Simulation summary

Task: estimate the r2SCAN+rVV10 with HSE06 band edges result for the NiTe2/monolayer MoS2 junction (remark: this method failed a lab check: a barrier's change between two contacts, against spectra).
Answer: electron barrier 0.541 eV and hole barrier 1.54 eV

Q: What does HSE06+SOC give for an InAs/In0.1875Al0.4375Ga0.375As0.25Sb0.75 heterostructure (substrate: InP(001))?
A: The electron barrier from the first layer into the second is 1.15 eV, the hole barrier from the first layer into the second is -0.423 eV, the calculated first layer's gap is 0.319 eV and the calculated second layer's gap is 1.05 eV.

Task: estimate the r2SCAN+rVV10 result for a film of anti-ThCr2Si2-type La2BiO2(101) on inverse perovskite K3AuO(110) (remark: this method failed a lab check: work of separation).
Answer: work of separation 0.995 J/m²

Task: estimate the r2SCAN+rVV10 with HSE06 band edges result for a cubic BaF2(110)/orthorhombic Ag2SeO4(011) stack.
Answer: valence offset (film less substrate) -2.78 eV and conduction offset (film less substrate) 4.02 eV